Simulation summary

| crystal | symmetry | system | theory | mean nearest-neighbor separation [Å] | height difference Δz between the highest and lowest atoms [Å] | avg. interlayer spacing [Å] |
|---|---|---|---|---|---|---|
| PtSe2 (platinum diselenide) | R-3m, #166 | two-dimensional (2D) nanosheet, 5-layer | r²SCAN+rVV10 | 2.509 | 24.89 | 5.564 |